{"compound": "one Mo atom on free-standing monolayer 1H-MoS2 with two S vacancies, one in each face and as close as they can be", "method": "rev-vdW-DF2 on r2SCAN+rVV10 geometries", "remark": "the same calculation in r2SCAN+rVV10 missed its lab check", "binding energy at the global-minimum site with respect to the free atom, positive if bound [eV]": 4.19, "saddle-point energy for permeation relative to the free atom [eV]": -1.72, "energy of the most strongly bound site measured from the adatom state on the pristine sheet [eV]": -2.48, "energy at the through-sheet saddle point with respect to an adatom on the defect-free sheet [eV]": -0.01}
{"compound": "Mo adatom on freestanding h-BN (monolayer) with a four-atom pore, made by removing one N and its three neighbours, with each of the 6 rim atoms capped by a single H", "method": "RPBE on r2SCAN+rVV10 geometries", "remark": "the same calculation in r2SCAN+rVV10 missed its lab check; a lower state that displaces an atom of the sheet isn't counted", "binding energy at the global-minimum site with respect to the free atom, positive if bound [eV]": -0.10, "energy of the most strongly bound site measured from the adatom state on the pristine sheet [eV]": -0.02}
{"compound": "Cu", "space_group": "Fm-3m", "system": "Mg_Cu-N_i pair, periodic simulation cell of 108 sites", "method": "RPBE on rescaled r2SCAN geometries", "remark": "not checked against measurements", "binding energy Eb in the most energetically favorable arrangement identified (positive values indicate attraction) [eV]": 0.367}
{"compound": "lone cadmium atom on a free-standing one-layer h-BN membrane with a 21.8° pentagon/heptagon tilt grain boundary of the B-B bonded type", "method": "r2SCAN+rVV10", "remark": "this method missed its lab check", "binding energy at the global-minimum site with respect to the free atom, positive if bound [eV]": 0.24, "saddle-point energy for permeation relative to the free atom [eV]": 7.23, "adsorption energy at the most stable site relative to bulk Cd, negative if more stable than the bulk [eV]": 1.09, "energy at the through-sheet saddle point with respect to bulk cadmium [eV]": 8.56, "energy of the most strongly bound site measured from the adatom state on the pristine sheet [eV]": -0.06, "energy at the through-sheet saddle point with respect to an adatom on the defect-free sheet [eV]": 7.41}